formula; space group; system; functional; result
TlBe2F5; C2/c; holes; r²SCAN+SOC; "highest power factor over relaxation time (300 K) 25 ×10¹⁰ W/(m K² s); highest power factor over relaxation time (600 K) 36 ×10¹⁰ W/(m K² s); highest power factor over relaxation time (900 K) 40 ×10¹⁰ W/(m K² s)"
lanthanum scandate; R-3c; holes; r²SCAN+SOC; "highest power factor over relaxation time (300 K) 12 ×10¹⁰ W/(m K² s); highest power factor over relaxation time (600 K) 33 ×10¹⁰ W/(m K² s); highest power factor over relaxation time (900 K) 49 ×10¹⁰ W/(m K² s)"
wurtzite ZnTe; P63mc; electrons; HSE06+SOC; "highest power factor over relaxation time (with a coefficient of at least 100 microvolt per K, 300 K) 1.9 ×10¹⁰ W/(m K² s); highest power factor over relaxation time (with a coefficient of at least 100 microvolt per K, 600 K) 67 ×10¹⁰ W/(m K² s)"
YNbPt₂Sn₂; Pmn2₁; electrons; HSE06+SOC; "highest power factor over relaxation time (300 K) 7.4 ×10¹⁰ W/(m K² s); highest power factor over relaxation time (600 K) 22 ×10¹⁰ W/(m K² s); highest power factor over relaxation time (900 K) 39 ×10¹⁰ W/(m K² s)"
Ag₂In₂TeS₃; C2; electrons; HSE06+SOC; "highest power factor over relaxation time (300 K) 1.5 ×10¹⁰ W/(m K² s); highest power factor over relaxation time (600 K) 4.1 ×10¹⁰ W/(m K² s); highest power factor over relaxation time (900 K) 7.3 ×10¹⁰ W/(m K² s)"
BiInS₂; C2/m; holes; HSE06+SOC; "highest power factor over relaxation time (300 K) 1.8 ×10¹⁰ W/(m K² s); highest power factor over relaxation time (600 K) 5.2 ×10¹⁰ W/(m K² s); highest power factor over relaxation time (900 K) 8.2 ×10¹⁰ W/(m K² s)"
Ca₂ScNbO₆; P2₁/c; holes; HSE06+SOC; "highest power factor over relaxation time (300 K) 18 ×10¹⁰ W/(m K² s); highest power factor over relaxation time (600 K) 26 ×10¹⁰ W/(m K² s); highest power factor over relaxation time (900 K) 31 ×10¹⁰ W/(m K² s)"
Zn₄V₂O₉; P2₁; electrons; r²SCAN+SOC; "highest power factor over relaxation time (300 K) 5.4 ×10¹⁰ W/(m K² s); highest power factor over relaxation time (600 K) 6.4 ×10¹⁰ W/(m K² s); highest power factor over relaxation time (900 K) 6.2 ×10¹⁰ W/(m K² s)"
lanthanum pentaphosphide; P2₁/m; electrons; HSE06+SOC; "highest power factor over relaxation time (300 K) 6.4 ×10¹⁰ W/(m K² s); highest power factor over relaxation time (600 K) 19 ×10¹⁰ W/(m K² s); highest power factor over relaxation time (900 K) 31 ×10¹⁰ W/(m K² s)"
Ag2GeSe2S; Cmc21; holes; HSE06+SOC; "highest power factor over relaxation time (300 K) 5.2 ×10¹⁰ W/(m K² s); highest power factor over relaxation time (600 K) 20 ×10¹⁰ W/(m K² s); highest power factor over relaxation time (900 K) 36 ×10¹⁰ W/(m K² s)"
BaAu2SnS4; C2221; electrons; HSE06+SOC; "highest power factor over relaxation time (300 K) 2.5 ×10¹⁰ W/(m K² s); highest power factor over relaxation time (600 K) 6.5 ×10¹⁰ W/(m K² s); highest power factor over relaxation time (900 K) 11 ×10¹⁰ W/(m K² s)"
Sr3P4O13; P-1; electrons; HSE06+SOC; "highest power factor over relaxation time (300 K) 2.9 ×10¹⁰ W/(m K² s); highest power factor over relaxation time (600 K) 8.1 ×10¹⁰ W/(m K² s); highest power factor over relaxation time (900 K) 15 ×10¹⁰ W/(m K² s)"